First-principles data

- Pt2Cu3 in R-3m: r2SCAN+rVV10 (remark: doubtful: it includes the strain energy of another functional's geometry) ΔE_f -0.05 eV per atom
- ZnPbSn2O6 in R3: r2SCAN m_h* (harmonic average over directions) 1.807 m₀
- W2S3Se in Cm, -1.2% biaxial strain in the (100) plane: r2SCAN+D3(BJ) computed band gap 1.17 eV
- Ba4Zn6TlInSn8 in I-42m: r2SCAN computed band gap 0.00 eV
- Ru2As3N in Pm: r2SCAN+rVV10 DOS near E_F (about ±0.2 eV) 0.156 states/eV per atom
- Ge2TeS3 in C2, +1% uniaxial strain along [010]: HSE06 threshold energy for strong absorption (10 per micrometer) 3.214 eV, reflectance R at λ = 589 nm 19.56 %, refractive index at 589 nm 2.586, extinction coefficient k at 589 nm 0.000, refractive index at 193 nm 2.030, extinction coefficient k at 193 nm 1.749
- MgZr4N5 in Immm: PET-OMAD-S (machine-learned potential) volume per atom 11.5 Å3/atom
- Cs2KHSe2O8 in C2/m: DD-r2SCANH+SOC computed smallest direct gap 8.843 eV